Computed values

1. Cd2SiTe4 in #121: r2SCAN+rVV10 effective mass of holes in the a–b plane 0.91 mₑ, hole eff. mass (c direction) 0.50 mₑ
2. Ca2Pd3AuIn2 in #156: r2SCAN bulk modulus B 78 GPa
3. BaZrF6 in R-3: HSE06 theoretical VBM–CBM gap 8.96 eV
4. CsIrHBr6 in #1: r2SCAN+rVV10 separation of the two highest valence bands in the VBM spin channel 0.04 eV